DFT results

cubic calcium ruthenium germanide (Ca3Ru4Ge4) (space group I-43m), Zn atom occupying a Ge lattice site (Zn_{Ge}), 1 of 12 replaced by r2SCAN => lattice constant a 7.565 Å, mean dopant-site bond length (CN = 4) 2.532 Å, lattice volume change on a per-atom basis 0.216 %
cubic NbCo2Cu intermetallic (space group Fm-3m) by r2SCAN => lattice constant a 5.798 Å, density 9.350 g/cm3, nearest-neighbor distance averaged over all atoms 2.510 Å, shortest interatomic distance 2.510 Å